Simulation summary

Crystal & System & Theory & Remark & Result \\
\hline
fluorinated wurtzite ZnO(0001), with 5.6 bridging F per nm² & recoil ejection of O from the surface, 8.959 eV O recoil perpendicular to and away from the surface, site 1.69 Å below the outermost atom, 4 O–Zn surface bonds, cell area 1.08 nm², 0 K, one run & r²SCAN molecular dynamics & - & oxygen height increase Δh at 5.26 fs 0.54 angstrom; oxygen height increase Δh at 10.82 fs 1.07 angstrom; oxygen height increase Δh at 15.9 fs 1.52 angstrom; oxygen height increase Δh at 23.02 fs 2.03 angstrom; oxygen height increase Δh at 32.09 fs 2.53 angstrom; oxygen height increase Δh at 43.14 fs 3.01 angstrom \\
clean amorphous InGaZnO₄ surface & recoil ejection of O from the surface, 7.416 eV O recoil perpendicular to and away from the surface, site 0.38 Å below the outermost atom, 2 O–Ga surface bonds, cell area 1.16 nm², 0 K, one run & r²SCAN molecular dynamics & a learned potential made the glass & oxygen height increase Δh at 5.94 fs 0.53 angstrom; oxygen height increase Δh at 13.4 fs 1.06 angstrom; oxygen height increase Δh at 23.64 fs 1.58 angstrom; oxygen height increase Δh at 33.7 fs 2.00 angstrom; oxygen height increase Δh at 49.91 fs 2.58 angstrom; oxygen height increase Δh at 65.3 fs 3.06 angstrom \\